Computed values

Ru2Si (Fm-3m, No. 225); LAK; cell volume per atom: 15 Å³/atom
CsKZn2P2 (P-3m1, No. 164); DFT (PBEsol) (remark: doubtful); static dielectric constant ε_0: 13
Mn2N (P63/mmc, No. 194), external pressure of 2 GPa; TM; density of states within about 0.2 eV of the Fermi energy: 0.922 states/eV per atom
Ag2CaSiSSe3 (Cm, No. 8); DFT (r2SCAN); E_form: -0.8 eV/atom